Calculated properties

BeTe2Zn (P3m1, #156) | r2SCAN | hole conductivity effective mass (directional harmonic mean): 0.333 mₑ
AlGaN2 (R3m, #160), pressure: 6 GPa | LDA | computed minimum direct energy gap: 3.176 eV
Hf2TaTi3N6 (R32) | HSE06 | computed bandgap: 0.0 eV
N2WZn (P63/mmc, #194), (10-10) plane strained biaxially by -0.75% | r2SCAN | volume per atom: 10 A^3/atom
Ag2Al4CuRh (P3m1, #156) | HSE06 | density of states within about 0.2 eV of the Fermi energy: 0.191 states/eV per atom
TiV2C2 (R-3m) | PBEsol | compression modulus: 239 GPa
NbW3 (Ama2, #40) | SevenNet-l3i5 (machine-learned potential) | lowest q = 0 optical phonon frequency ν_opt (minus sign if imaginary): 87.24 cm-1
Mg2N2OSSc2 (I4/mmm, #139) | r²SCAN+D3(BJ)-ATM | hole conductivity effective mass (directional harmonic mean): 0.370 mₑ | highest Γ-point phonon frequency of the simulation cell: 578.5 cm-1